In₂Y₄O in P2₁/m, no. 11; r2SCAN+rVV10; mass per unit volume: 5.46 g/cc; decomposition energy (negative if stable): 44 meV/atom; cohesive energy per atom: 4.96 eV per atom; N(EF): 0.33 per eV per atom
IrYbSb in Pnma, no. 62, (210)-oriented surface; RPBE; E_ads(N) from RPBE: 0.04 eV
Co2AlO4 in Imma; DFT-r2SCAN; mass per unit volume: 5.28 g/cc; decomposition energy (negative if stable): 0 meV/atom; cohesive energy per atom: 5.53 eV per atom
BiPd₂Te in P-6m2, no. 187; DFT-r2SCAN; compression modulus: 103 GPa
alpha-Zr₂N₂S; the study of doping limits (r2SCAN+rVV10, against HSE06's band edges); p-type doping limit relative to the valence band maximum: 0.10 eV; depth of the n-type pinning level below the bottom of the conduction band: -1.34 eV
YRbTe₂ in P6₃/mmc, no. 194; DFT-r2SCAN; r2SCAN high-frequency relative permittivity: 5.72
Al₃TcZr₂ in P6₃/mmc, no. 194, (20-21)-oriented surface; DFT-r2SCAN; surface energy γ: 1.96 J/m2
Ni₁₂VGe₃ in P4/mmm, no. 123; r2SCAN+rVV10; mass per unit volume: 9.29 g/cc; decomposition energy (negative if stable): 1 meV/atom; cohesive energy per atom: 5.01 eV per atom; N(EF): 0.29 per eV per atom